{"formula": "ordered Si0.5Ge0.125Sn0.375", "sg": "Cm, No. 8", "xc": "hybrid DFT (HSE06)", "remark": "doubtful", "calculated minimum direct band gap [eV]": 0.323}
{"formula": "KTaF6", "sg": "R-3, No. 148", "xc": "hybrid DFT (HSE06)", "calculated minimum direct band gap [eV]": 8.693}
{"formula": "ordered Hf0.6Zr0.4S1.2Se0.8", "sg": "P3m1, No. 156", "xc": "r2SCAN+rVV10", "calculated minimum direct band gap [eV]": 1.008}
{"formula": "Te2As2S", "sg": "R-3m, No. 166", "xc": "evGW0@r2SCAN", "calculated minimum direct band gap [eV]": 0.866}
{"formula": "MgZnGeS4", "sg": "I-4", "case": "+1.2% uniaxial strain along [110]", "xc": "DFT (r2SCAN)", "calculated minimum direct band gap [eV]": 2.857}
{"formula": "ordered Ba0.5Sr0.5AlGaO4", "sg": "P-3, No. 147", "case": "-0.5% biaxial strain in the (0001) plane", "xc": "hybrid DFT (HSE06)", "calculated minimum direct band gap [eV]": 5.438}
{"formula": "CaAg2Te2", "sg": "P-3m1, No. 164", "xc": "DFT (r2SCAN)", "calculated minimum direct band gap [eV]": 1.462}
{"formula": "ordered InAs0.25P0.25Sb0.5", "sg": "Cm, No. 8", "case": "+2.4% shear strain between [010] and [100]", "xc": "DFT (r2SCAN)", "remark": "doubtful: the gap is so narrow that the bands may be crossed or inverted", "calculated minimum direct band gap [eV]": 0.026}
{"formula": "wurtzite-derived Zn2PN3", "xc": "B1WC", "calculated minimum direct band gap [eV]": 4.809}
{"formula": "Cs2HgTe2", "sg": "I4/mmm, No. 139", "xc": "GW (G0W0@PBEsol)", "calculated minimum direct band gap [eV]": 3.177, "median energy of optical transitions [eV]": 6.390}
{"formula": "CsAgCl2", "sg": "R-3m, No. 166", "xc": "SCAN0", "calculated minimum direct band gap [eV]": 6.298}
{"formula": "KAgMgSeS", "sg": "P-1", "xc": "hybrid DFT (HSE06)", "calculated minimum direct band gap [eV]": 2.982}
{"formula": "Cd5HgSe4Te2", "sg": "P3m1, No. 156", "case": "+4.5% uniaxial strain along [11-20], other dimensions held", "xc": "hybrid DFT (HSE06)", "calculated minimum direct band gap [eV]": 0.452, "strain-induced change in total energy [meV atom⁻¹]": 12.47, "σ (uniaxial, tension positive) [GPa]": 2.766}
{"formula": "ordered Sn0.8Ge0.2Te", "sg": "I4, No. 79", "xc": "hybrid DFT (HSE06)", "calculated minimum direct band gap [eV]": 0.740}
{"formula": "K4H2ClBr", "sg": "P2/m, No. 10", "case": "at 6 GPa", "xc": "DFT (r2SCAN)", "calculated minimum direct band gap [eV]": 4.765}
{"formula": "NBrCl", "sg": "P-1, No. 2", "case": "+1.6% biaxial strain in the (100) plane", "xc": "ωB97X", "calculated minimum direct band gap [eV]": 8.216}